amorphous Si3N4 with 4.3 NH2 and 4.3 NH per 100 Å² of surface, reaction [C4H10N]H* + Hf(NMe2)4 → [C4H10N]Hf(NMe2)3* + HNMe2 (Hf(NMe2)4 = tetrakis(dimethylamido)hafnium) at a full inhibitor layer of butylamine (bound by BuNH2 → C4H11N*; 1.7 per nm²), 1.16 nm² cell, gas at 10 Pa by transition-state theory on rev-vdW-DF2//r2SCAN+rVV10 (remark: not checked against measurements; an unconfirmed saddle; its edge-sharing tetrahedra may be unusually reactive; one patch of a glass that a learned potential made; other bonds change too; the slab has a lower form; with estimated vibrations) → lg(r_net / s⁻¹) per site, competing pathways excluded, T = 150 °C -5.0, lg(r_net / s⁻¹) per site, competing pathways excluded, T = 250 °C -5.4, lg(r_net / s⁻¹) per site, competing pathways excluded, T = 350 °C -5.7
bare Mo(110) surface, reaction Hf(NMe2)4 → Hf(NMe2)3* + NMe2* (Hf(NMe2)4 = tetrakis(dimethylamido)hafnium) at a full inhibitor layer of bis(dimethylamino)dimethylsilane (bound by SiMe2(NMe2)2 → SiC6H17N2* + ½ H2; 2.0 per nm²), 1.54 nm² cell, gas at 10 Pa by transition-state theory on rev-vdW-DF2//r2SCAN+rVV10 (remark: not checked against measurements; from a constrained structure, not a true saddle; the final products' energy is unknown; the inhibitors move aside, over an unknown barrier; with estimated vibrations) → lg(r_net / s⁻¹) per site, competing pathways excluded, T = 150 °C -47.4, lg(r_net / s⁻¹) per site, competing pathways excluded, T = 250 °C -39.6, lg(r_net / s⁻¹) per site, competing pathways excluded, T = 350 °C -34.2
bare Ru(0001), reaction Ru(tmm)(CO)3 → Ru(tmm)(CO)2* + CO* (Ru(tmm)(CO)3 = tricarbonyl(trimethylenemethane)ruthenium) at a full inhibitor layer of aniline (bound by aniline → C6H6N* + ½ H2; 1.9 per nm²), less one molecule per cell,, 1.57 nm² cell, gas at 10 Pa by transition-state theory on r2SCAN+rVV10 (remark: not checked against measurements; the product can fall back, so it assumes a further step that takes 1 s; with estimated vibrations) → lg(r_net / s⁻¹) per site, competing pathways excluded, T = 150 °C 1.5, lg(r_net / s⁻¹) per site, competing pathways excluded, T = 250 °C 1.2, lg(r_net / s⁻¹) per site, competing pathways excluded, T = 350 °C 1.0
amorphous Al2O3 with 7.2 OH per nm², reaction C4H11O3Si* + H* → Si(nBu)(OH)3 at a full inhibitor layer of butyltrihydroxysilane (bound by Si(nBu)(OH)3 + OH* → SiC4H11O3* + H2O; 3.6 per nm²), 1.11 nm² cell by transition-state theory on optB88-vdW//r2SCAN+rVV10 (remark: r2SCAN+rVV10 missed its lab check on layers' densities and losses; one patch of a glass that a learned potential made; the slab has a lower form; with estimated vibrations) → lg(r_net / s⁻¹) per site, competing pathways excluded, T = 150 °C -15.7, lg(r_net / s⁻¹) per site, competing pathways excluded, T = 250 °C -9.0, lg(r_net / s⁻¹) per site, competing pathways excluded, T = 350 °C -4.5, lg(r_net / s⁻¹) per site, competing pathways excluded, T = 450 °C -1.3
bare W(110), reaction HfCpCl3 → Hf(C5H5)Cl2* + Cl* (HfCpCl3 = trichloro(cyclopentadienyl)hafnium) at a full inhibitor layer of aniline (bound by aniline → C6H6N* + ½ H2; 2.0 per nm²), less one molecule per cell,, 1.48 nm² cell, gas at 10 Pa by transition-state theory on r2SCAN+rVV10 (remark: not checked against measurements; an upper limit; with estimated vibrations) → lg(r_net / s⁻¹) per site, competing pathways excluded, T = 150 °C 4.1, lg(r_net / s⁻¹) per site, competing pathways excluded, T = 250 °C 4.1, lg(r_net / s⁻¹) per site, competing pathways excluded, T = 350 °C 4.1
amorphous SiO2 with 4.1 OH/nm², reaction O-H* + Hf(MeCp)2Me(OMe) → O-Hf(MeCp)2(OMe)* + CH4 (Hf(MeCp)2Me(OMe) = methoxo(methyl)bis(methylcyclopentadienyl)hafnium), 1.45 nm² cell, gas at 10 Pa by transition-state theory on HSE06-D3(BJ)//r2SCAN+rVV10 (remark: r2SCAN+rVV10 missed its lab check on sticking probabilities; a lower path may exist; one patch of a glass that a learned potential made; the reference surface relaxed to a lower form; the slab has a lower form; with estimated vibrations) → lg(r_net / s⁻¹) per site, competing pathways excluded, T = 150 °C 2.4, lg(r_net / s⁻¹) per site, competing pathways excluded, T = 250 °C 3.6, lg(r_net / s⁻¹) per site, competing pathways excluded, T = 350 °C 2.7, lg(r_net / s⁻¹) per site, competing pathways excluded, T = 450 °C 1.9
amorphous HfO2 with 6.7 OH/nm², reaction O-H* + Hf(OtBu)4 → O-Hf(OtBu)3* + tBuOH (Hf(OtBu)4 = tetrakis(tert-butoxo)hafnium) at a full inhibitor layer of butanethiol (bound by BuSH + OH* → C4H9S* + H2O; 3.3 per nm²), 1.19 nm² cell, gas at 10 Pa by transition-state theory on r2SCAN+rVV10 (remark: not checked against measurements; a surface atom is drawn up, over an unknown barrier; an unconfirmed saddle; crowded by its periodic images; one patch of a glass that a learned potential made; with estimated vibrations) → lg(r_net / s⁻¹) per site, competing pathways excluded, T = 150 °C -13.2, lg(r_net / s⁻¹) per site, competing pathways excluded, T = 250 °C -12.1, lg(r_net / s⁻¹) per site, competing pathways excluded, T = 350 °C -11.3
Cu2O(100) with 5.6 bridging OH per 100 Å² (model for the native oxide on copper), reaction Mo(MeCp)(CO)2(NO) → C8H6MoNO3* + H* (by C-H scission; Mo(MeCp)(CO)2(NO) = dicarbonyl(methylcyclopentadienyl)(nitrosyl)molybdenum), 1.43 nm² cell, gas at 10 Pa by transition-state theory on optB88-vdW//r2SCAN+rVV10 (remark: r2SCAN+rVV10 missed its lab check on sticking probabilities; a by-product's leaving isn't counted; a lower path may exist; the product can fall back, so it assumes a further step that takes 1 s; with estimated vibrations) → lg(r_net / s⁻¹) per site, competing pathways excluded, T = 150 °C -12.9, lg(r_net / s⁻¹) per site, competing pathways excluded, T = 250 °C -13.3, lg(r_net / s⁻¹) per site, competing pathways excluded, T = 350 °C -13.5, lg(r_net / s⁻¹) per site, competing pathways excluded, T = 450 °C -13.7
w-CoO(0001) with a bridging OH density of 5.7 × 10¹⁴ cm⁻² (Co native oxide model), reaction BuPO3H2 → O2P(OH)Bu* + H* (by O-H scission; BuPO3H2 = butylphosphonic acid), 1.40 nm² cell, gas at 10 Pa by transition-state theory on r2SCAN+rVV10 (remark: this method missed its lab check on sticking probabilities; an upper limit; no saddle was found) → lg(r_net / s⁻¹) per site, competing pathways excluded, T = 150 °C 4.3, lg(r_net / s⁻¹) per site, competing pathways excluded, T = 250 °C 4.3, lg(r_net / s⁻¹) per site, competing pathways excluded, T = 350 °C 4.3, lg(r_net / s⁻¹) per site, competing pathways excluded, T = 450 °C 3.8
bare Co(0001), reaction HfCl4 → HfCl3* + Cl* at a full inhibitor layer of 3-hexyne (bound by hexyne → C6H9* + ½ H2; 3.4 per nm²), less one molecule per cell,, 1.47 nm² cell, gas at 10 Pa by transition-state theory on rev-vdW-DF2//r2SCAN+rVV10 (remark: not checked against measurements; from a constrained structure, not a true saddle; the product can fall back, so it assumes a further step that takes 1 s; the top may be a constrained point on the way into the layer; with estimated vibrations) → lg(r_net / s⁻¹) per site, competing pathways excluded, T = 150 °C -6.2, lg(r_net / s⁻¹) per site, competing pathways excluded, T = 250 °C -7.4, lg(r_net / s⁻¹) per site, competing pathways excluded, T = 350 °C -8.2
bare (100) face of TiN, reaction [C4H4N]* + Ru(EtCp)2 → EtCp* + [C4H4N]Ru(EtCp)* (Ru(EtCp)2 = bis(ethylcyclopentadienyl)ruthenium) at a full inhibitor layer of pyrrole (bound by pyrrole → C4H4N* + ½ H2; 3.9 per nm²), 1.78 nm² cell, gas at 10 Pa by transition-state theory on rev-vdW-DF2//r2SCAN+rVV10 (remark: not checked against measurements; from a constrained structure, not a true saddle; the constraint may raise the top; the product can fall back, so it assumes a further step that takes 1 s; with estimated vibrations) → lg(r_net / s⁻¹) per site, competing pathways excluded, T = 150 °C -34.1, lg(r_net / s⁻¹) per site, competing pathways excluded, T = 250 °C -30.2, lg(r_net / s⁻¹) per site, competing pathways excluded, T = 350 °C -27.6
bare Cu(111) surface, reaction RuO4 → RuO3* + O* at a full inhibitor layer of trichloro(propyl)silane (bound by Si(nPr)Cl3 → SiC3H7Cl2* + Cl*; 2.0 per nm²), less one molecule per cell,, 1.48 nm² cell, gas at 10 Pa by transition-state theory on rev-vdW-DF2//r2SCAN+rVV10 (remark: not checked against measurements; its electronic state is in doubt; the inhibitors move aside, over an unknown barrier; the product can fall back, so it assumes a further step that takes 1 s; with estimated vibrations) → lg(r_net / s⁻¹) per site, competing pathways excluded, T = 150 °C -6.0, lg(r_net / s⁻¹) per site, competing pathways excluded, T = 250 °C -4.7, lg(r_net / s⁻¹) per site, competing pathways excluded, T = 350 °C -3.8
Si(100)-(2×1), with one H on each dimer atom, reaction Si-H* + HfI4 → Si-HfI3* + HI, 1.18 nm² cell, gas at 10 Pa by transition-state theory on r2SCAN+rVV10 (remark: this method missed its lab check on sticking probabilities; with estimated vibrations) → lg(r_net / s⁻¹) per site, competing pathways excluded, T = 150 °C -17.3, lg(r_net / s⁻¹) per site, competing pathways excluded, T = 250 °C -14.3, lg(r_net / s⁻¹) per site, competing pathways excluded, T = 350 °C -12.3, lg(r_net / s⁻¹) per site, competing pathways excluded, T = 450 °C -10.7
hydroxylated (0001) face of hexagonal wurtzite ZnO with OH in bridging positions at 5.6 groups per nm², reaction OH* + BuSH → SBu* + H2O (BuSH = butanethiol), 1.08 nm² cell, gas at 10 Pa by transition-state theory on ωB97M-V//r2SCAN+rVV10 (remark: r2SCAN+rVV10 missed its lab check on sticking probabilities; an upper limit; includes a rearrangement of the surface; no saddle was found; the polar slab has an unscreened field; with estimated vibrations) → lg(r_net / s⁻¹) per site, competing pathways excluded, T = 150 °C 4.4, lg(r_net / s⁻¹) per site, competing pathways excluded, T = 250 °C 4.4, lg(r_net / s⁻¹) per site, competing pathways excluded, T = 350 °C 4.3, lg(r_net / s⁻¹) per site, competing pathways excluded, T = 450 °C 4.3
monoclinic ZrO2(-111), hydroxylated (4.5 bridging OH per nm²), reaction O-H* + Hf(MeCp)2Me(OMe) → O-Hf(MeCp)2(OMe)* + CH4 (Hf(MeCp)2Me(OMe) = methoxo(methyl)bis(methylcyclopentadienyl)hafnium), 1.33 nm² cell, gas at 10 Pa by transition-state theory on ωB97M-V//r2SCAN+rVV10 (remark: r2SCAN+rVV10 missed its lab check on sticking probabilities; includes a rearrangement of the surface; other bonds change too; with estimated vibrations) → lg(r_net / s⁻¹) per site, competing pathways excluded, T = 150 °C 3.9, lg(r_net / s⁻¹) per site, competing pathways excluded, T = 250 °C 4.0, lg(r_net / s⁻¹) per site, competing pathways excluded, T = 350 °C 3.5, lg(r_net / s⁻¹) per site, competing pathways excluded, T = 450 °C 2.6
amorphous WO3 slab with a surface OH density of 4.1 per nm², modeling the native oxide on tungsten, reaction O-H* + Hf(OiPr)4 → O-Hf(OiPr)3* + iPrOH (Hf(OiPr)4 = tetraisopropoxohafnium), 1.46 nm² cell, gas at 10 Pa by transition-state theory on HSE06-D3(BJ)//r2SCAN+rVV10 (remark: r2SCAN+rVV10 missed its lab check on sticking probabilities; an upper limit; no saddle was found; one patch of a glass that a learned potential made; other bonds change too) → lg(r_net / s⁻¹) per site, competing pathways excluded, T = 150 °C 4.1, lg(r_net / s⁻¹) per site, competing pathways excluded, T = 250 °C 4.1, lg(r_net / s⁻¹) per site, competing pathways excluded, T = 350 °C 4.0, lg(r_net / s⁻¹) per site, competing pathways excluded, T = 450 °C 4.0